Within transition-state theory on r2SCAN+rVV10, the reaction [C4H9S]* + MoO2Cl2 → Cl* + [C4H9S]MoO2Cl at a full inhibitor layer of butanethiol (bound by BuSH + OH* → C4H9S* + H2O; 3.8 per nm²) on OH-covered m-HfO2(-111) (terminal hydroxyls: 2.3 nm⁻², bridging hydroxyls: 2.3 nm⁻²) (in-plane cell area 1.31 nm², pressure of the gas 10 Pa) (remark: not checked against measurements; a higher saddle may lie on the way; in the adsorbed product the ligand only bridges to the surface; no saddle was found; the products lie above the transition state; with estimated vibrations) is found to have a lg(r_net / s⁻¹) per site, competing pathways excluded, T = 250 °C of 2.1, a lg(r_net / s⁻¹) per site, competing pathways excluded, T = 400 °C of 2.9 and a lg(r_net / s⁻¹) per site, competing pathways excluded, T = 550 °C of 3.3.
HfCl4 adsorbed on a full inhibitor layer of phenol (bound by phenol → C6H5O* + ½ H2; 2.7 per nm²), less one molecule per cell, on pristine W(110) (in-plane cell area 1.48 nm², pressure of the gas 10 Pa) was studied in transition-state theory on rev-vdW-DF2//r2SCAN+rVV10 (remark: not checked against measurements; with estimated vibrations), where its log10(θ) at adsorption-desorption equilibrium for the intact molecule, 250 °C, reactions ignored equals 0.0.
Within transition-state theory on rev-vdW-DF2//r2SCAN+rVV10, the reaction HfCl4 → HfCl3* + Cl* at a full inhibitor layer of butylsilane (bound by SiH3(nBu) → SiC4H11* + ½ H2; 6.1 per nm²) on pristine Cu(111) (in-plane cell area 1.48 nm², pressure of the gas 10 Pa) (remark: not checked against measurements; a surface atom is drawn up, over an unknown barrier; from a constrained structure, not a true saddle; the final products' energy is unknown; with estimated vibrations) is found to have a lg(r_net / s⁻¹) per site, competing pathways excluded, T = 150 °C of -55.3, a lg(r_net / s⁻¹) per site, competing pathways excluded, T = 250 °C of -44.7 and a lg(r_net / s⁻¹) per site, competing pathways excluded, T = 350 °C of -37.5.
Within transition-state theory on r2SCAN+rVV10, tricarbonyl(trimethylenemethane)ruthenium adsorbed on a full inhibitor layer of acetylacetone (enol) (bound by Hacac → C5H7O2* + ½ H2; 3.3 per nm²), less one molecule per cell, on pristine Mo(110) (in-plane cell area 1.54 nm², pressure of the gas 10 Pa) (remark: not checked against measurements; it binds more strongly between the inhibitors; rates may be too high at low temperature; with estimated vibrations) is found to have a log10(θ) at adsorption-desorption equilibrium for the intact molecule, 250 °C, reactions ignored of -8.3.
MoCl5 adsorbed on a full inhibitor layer of (dimethylamino)trimethylsilane (bound by SiMe3(NMe2) + H* → SiC3H9* + C2H7N; 3.3 per nm²), less one molecule per cell, on Si0.5Ge0.5(100), with OH on each dimer's Si and H on its Ge, on alternate sides of the row (1.22 nm² cell) was studied in transition-state theory on r2SCAN+rVV10 (remark: not checked against measurements; an electron may have moved between the precursor and the surface; one random arrangement of the alloy; with estimated vibrations), where its activation energy of non-dissociative desorption at 400 °C (Arrhenius) equals 0.98 eV, its log10 of the frequency factor for molecular desorption in s⁻¹ at 400 °C equals 16.4, its decadic logarithm of the molecular desorption rate constant in s⁻¹ at 250 °C equals 6.9, its decadic logarithm of the molecular desorption rate constant in s⁻¹ at 400 °C equals 9.1 and its decadic logarithm of the molecular desorption rate constant in s⁻¹ at 550 °C equals 10.4.
Within transition-state theory on rev-vdW-DF2//r2SCAN+rVV10, the reaction [C4H10O3P]* + Ru(tmm)(CO)3 → [C4H10O3P]Ru(tmm)(CO)2* + CO (Ru(tmm)(CO)3 = tricarbonyl(trimethylenemethane)ruthenium) at a full inhibitor layer of butylphosphonic acid (bound by BuPO3H2 → PC4H10O3* + H*; 2.8 per nm²) on OH-covered wurtzite CoO(0001) (5.7 bridging OH/nm²) as a model for the native oxide on Co (in-plane cell area 1.40 nm², pressure of the gas 10 Pa) (remark: not checked against measurements; an unconfirmed saddle; this method nearly closes the oxide's gap; with estimated vibrations) is found to have an Arrhenius parameter Ea for the rate constant from the adsorbed state at 250 °C of 1.82 eV, a log k (base 10, k in s⁻¹) for the surface reaction from the adsorbed state at 250 °C of -4.5, a log10 of the rate constant of the reverse reaction in s⁻¹ at 250 °C of 9.4 and a log10 of the reactive uptake coefficient at 250 °C of -18.1.
The reaction MoF6 → MoF5* + F* on NH-covered TiN(111) with one group on every site that the next nitrogen layer would occupy (in-plane cell area 0.93 nm², pressure of the gas 10 Pa) was studied in transition-state theory on r2SCAN+rVV10 (remark: this method missed its lab check on sticking probabilities; a structure isn't fully relaxed; crowded by its periodic images; the adsorbed molecule is an ion; the product can fall back, so it assumes a further step that takes 1 s), where its lg(r_net / s⁻¹) per site, competing pathways excluded, T = 150 °C equals -3.9, its lg(r_net / s⁻¹) per site, competing pathways excluded, T = 250 °C equals -2.5, its lg(r_net / s⁻¹) per site, competing pathways excluded, T = 350 °C equals -2.1 and its lg(r_net / s⁻¹) per site, competing pathways excluded, T = 450 °C equals -1.9.
The reaction O-[C3H9Si]* + TiCl4 → O-TiCl3* + [C3H9Si]Cl at a full inhibitor layer of (dimethylamino)trimethylsilane (bound by SiMe3(NMe2) + H* → SiC3H9* + C2H7N; 3.4 per nm²), less one molecule per cell, on amorphous TiO2 with 4.1 OH per nm² (1.46 nm² cell, gas at 10 Pa) was studied in transition-state theory on ωB97M-V//r2SCAN+rVV10 (remark: not checked against measurements; one patch of a glass that a learned potential made; with estimated vibrations), where its lg(r_net / s⁻¹) per site, competing pathways excluded, T = 150 °C equals -3.4, its lg(r_net / s⁻¹) per site, competing pathways excluded, T = 250 °C equals -2.6 and its lg(r_net / s⁻¹) per site, competing pathways excluded, T = 350 °C equals -2.3.
The reaction AlH3(NMe3) → AlH3* + NMe3 (AlH3(NMe3) = trihydrido(trimethylamine)aluminium) at a full inhibitor layer of (dimethylamino)trimethylsilane (bound by SiMe3(NMe2) + H* → SiC3H9* + C2H7N; 0.7 per nm²) on SiOCH, modeled as methylated amorphous SiO2 with 2.8 Si-CH3 and 1.4 OH per nm² (in-plane cell area 1.45 nm², pressure of the gas 10 Pa) was studied in transition-state theory on ωB97M-V//r2SCAN+rVV10 (remark: not checked against measurements; no saddle was found; one patch of a glass that a learned potential made; the products lie above the transition state; the slab may have a lower form; with estimated vibrations), where its log10 of the reactive uptake coefficient at 250 °C equals -7.5.
The reaction [C2H3O2]* + MoCl5 → Cl* + [C2H3O2]MoCl4* at a full inhibitor layer of acetic acid (bound by AcOH + OH* → C2H3O2* + H2O; 4.1 per nm²), less one molecule per cell, on amorphous MoO3 with 4.1 OH per nm² (a model of molybdenum's native oxide) (1.46 nm² cell) was studied in r2SCAN+rVV10 (remark: an unconfirmed saddle; one patch of a glass that a learned potential made; the reference layer relaxed to a lower form), where its d_short(Mo-O) of the reacting pairs at the TS equals 2.32 Å, its longer reacting Mo-O distance at the transition state equals 2.45 Å, its d_short(Cl-Mo) of the reacting pairs at the TS equals 2.45 Å and its longer reacting Cl-Mo distance at the transition state equals 2.83 Å.
The reaction O-H* + RuCp2 → O-Ru(C5H5)* + CpH (RuCp2 = bis(cyclopentadienyl)ruthenium) on amorphous InGaZnO4 surface with an OH density of 6.9 nm⁻² (in-plane cell area 1.16 nm², pressure of the gas 10 Pa) was studied in transition-state theory on HSE06-D3(BJ)//r2SCAN+rVV10 (remark: r2SCAN+rVV10 missed its lab check on sticking probabilities; one patch of a glass that a learned potential made; the product can fall back, so it assumes a further step that takes 1 s; the slab has a lower form; with estimated vibrations), where its lg(r_net / s⁻¹) per site, competing pathways excluded, T = 150 °C equals -17.0, its lg(r_net / s⁻¹) per site, competing pathways excluded, T = 250 °C equals -12.8, its lg(r_net / s⁻¹) per site, competing pathways excluded, T = 350 °C equals -10.1 and its lg(r_net / s⁻¹) per site, competing pathways excluded, T = 450 °C equals -8.5.
Within transition-state theory on optB88-vdW//r2SCAN+rVV10, the reaction HfCp2Me2 → C12H15Hf* + H* (by C-H scission; HfCp2Me2 = bis(cyclopentadienyl)dimethylhafnium) at a full inhibitor layer of acetic acid (bound by AcOH → C2H3O2* + ½ H2; 7.6 per nm²) on pristine Ru(0001) (in-plane cell area 1.57 nm², pressure of the gas 10 Pa) (remark: not checked against measurements; a surface atom is drawn up, over an unknown barrier; from a constrained structure, not a true saddle; the final products' energy is unknown; the inhibitors move aside, over an unknown barrier; with estimated vibrations) is found to have a lg(r_net / s⁻¹) per site, competing pathways excluded, T = 150 °C of -62.8, a lg(r_net / s⁻¹) per site, competing pathways excluded, T = 250 °C of -51.4 and a lg(r_net / s⁻¹) per site, competing pathways excluded, T = 350 °C of -43.7.
H2 adsorbed on AlN(0001), with NH2 on three in four of the top Al atoms and NH3 on the rest, carrying the product of Mo(C6H6)2 → Mo(C6H6)* + C6H6 (in-plane cell area 1.00 nm², pressure of the gas 10 Pa) was studied in transition-state theory on rev-vdW-DF2//r2SCAN+rVV10 (remark: not checked against measurements; the polar slab has an unscreened field; the precursor's own reaction is doubtful), where its log10(θ) at adsorption-desorption equilibrium for the intact molecule, 250 °C, reactions ignored equals -6.4.
Within transition-state theory on rev-vdW-DF2//r2SCAN+rVV10, MoCl5 adsorbed on bare β-Mo2N(001) (in-plane cell area 1.44 nm², pressure of the gas 10 Pa) (remark: not checked against measurements; its electronic state is in doubt; r2SCAN+rVV10's magnetism here may be an artefact; the slab has a lower form) is found to have a log10(θ) at adsorption-desorption equilibrium for the intact molecule, 250 °C, reactions ignored of 0.0.
The reaction O-H* + Hf(NMe2)4 → O-Hf(NMe2)3* + HNMe2 (Hf(NMe2)4 = tetrakis(dimethylamido)hafnium) at a full inhibitor layer of pyridine (bound by pyridine → pyridine*; 1.9 per nm²), less one molecule per cell, on model ruthenium native oxide, disordered RuO2 on Ru(0001), OH density 3.8 per nm² (in-plane cell area 1.57 nm², pressure of the gas 10 Pa) was studied in transition-state theory on rev-vdW-DF2//r2SCAN+rVV10 (remark: not checked against measurements; from a constrained structure, not a true saddle; its electronic state is in doubt; one patch of a glass that a learned potential made; with estimated vibrations), where its lg(r_net / s⁻¹) per site, competing pathways excluded, T = 150 °C equals 4.1, its lg(r_net / s⁻¹) per site, competing pathways excluded, T = 250 °C equals 4.1 and its lg(r_net / s⁻¹) per site, competing pathways excluded, T = 350 °C equals 4.0.
Within rev-vdW-DF2//r2SCAN+rVV10, the reaction Ru(EtCp)* + H2 → RuH* + EtCpH on β-Si3N4(0001) with 6.0 OH and 6.0 NH per nm², carrying the product of O-H* + Ru(EtCp)(dmpd) → O-Ru(EtCp)* + Hdmpd (in-plane cell area 1.50 nm²) (remark: not checked against measurements; a lower path may exist; includes a rearrangement of the surface; the reference surface relaxed to a lower form; the slab has a lower form) is found to have an energy barrier with respect to the adsorbed state of 1.46 eV.
Within r2SCAN+rVV10, the reaction HfCp(NMe2)3 → C11H22HfN3* + H* (by C-H scission; HfCp(NMe2)3 = (cyclopentadienyl)tris(dimethylamido)hafnium) on bare Ir(111) (1.02 nm² cell) (remark: this method missed its lab check on barriers; crowded by its periodic images) is found to have an ETS relative to the separated reactants of -2.88 eV.
The reaction HfCl4 → HfCl3* + Cl* at a full inhibitor layer of butanethiol (bound by BuSH + OH* → C4H9S* + H2O; 5.5 per nm²), less one molecule per cell, on hydroxylated wurtzite ZnO(0001), with 5.6 bridging OH per nm² (1.44 nm² cell) was studied in optB88-vdW//r2SCAN+rVV10 (remark: not checked against measurements; in the adsorbed product the ligand only bridges to the surface; other bonds change too; the polar slab has an unscreened field), where its ΔE, separated reactants → adsorbed products equals -1.22 eV.
Within transition-state theory on r2SCAN+rVV10, (1,3-cyclohexadiene)(p-cymene)ruthenium adsorbed on pristine Co(0001) (in-plane cell area 1.47 nm², pressure of the gas 10 Pa) (remark: a lower, reacted state exists) is found to have a log10(θ) at adsorption-desorption equilibrium for the intact molecule, 250 °C, reactions ignored of -0.3.
Within transition-state theory on rev-vdW-DF2//r2SCAN+rVV10 (no better than guessing on published processes), the initial uptake of (cyclopentadienyl)trimethoxohafnium with no inhibitor on clean Cu(111) surface versus an a-SiO2 surface with 4.1 OH groups per nm² (gas-phase precursor at a pressure of 10 Pa) (remark: this method missed its lab check on sticking probabilities; first steps on ideal surfaces, not a film's selectivity; one patch of a glass that a learned potential made; the slab has a lower form; this approach missed its lab check on selectivity) is found to have a log10[uptake rate on Cu(111) / uptake rate on SiO2] at 150 °C of -7.6 and a log10[uptake rate on Cu(111) / uptake rate on SiO2] at 250 °C of -7.4.
The reaction [C6H6N]* + Ru(EtCp)2 → EtCp* + [C6H6N]Ru(EtCp) (Ru(EtCp)2 = bis(ethylcyclopentadienyl)ruthenium) at a full inhibitor layer of aniline (bound by aniline + OH* → C6H6N* + H2O; 3.3 per nm²) on hydroxylated (0001) surface of hexagonal La2O3 with 10.0 OH groups per nm² (in-plane cell area 1.20 nm², pressure of the gas 10 Pa) was studied in transition-state theory on rev-vdW-DF2//r2SCAN+rVV10 (remark: not checked against measurements; from a constrained structure, not a true saddle; the final products' energy is unknown; the slab has a lower form; the surface has many forms, and lower ones may exist; with estimated vibrations), where its lg(r_net / s⁻¹) per site, competing pathways excluded, T = 150 °C equals -61.0, its lg(r_net / s⁻¹) per site, competing pathways excluded, T = 250 °C equals -49.6 and its lg(r_net / s⁻¹) per site, competing pathways excluded, T = 350 °C equals -41.9.
Within rev-vdW-DF2//r2SCAN+rVV10, a full inhibitor layer of aniline (bound by aniline → C6H6N* + ½ H2) on bare Ta(110) (1.23 nm² cell, 2.4 molecules per nm²) (remark: r2SCAN+rVV10 missed its lab check on layers' densities and losses) is found to have an average reaction energy per molecule of -3.11 eV.
Within transition-state theory on rev-vdW-DF2//r2SCAN+rVV10, H2 adsorbed on a full inhibitor layer of trimethoxy(propyl)silane (bound by Si(nPr)(OMe)3 → SiC6H15O3* + ½ H2; 1.8 per nm²) on pristine Pt(111) (in-plane cell area 1.67 nm², pressure of the gas 10 Pa) (remark: r2SCAN+rVV10 missed its lab check on layers' densities and losses) is found to have a log10(θ) at adsorption-desorption equilibrium for the intact molecule, 250 °C, reactions ignored of -8.6.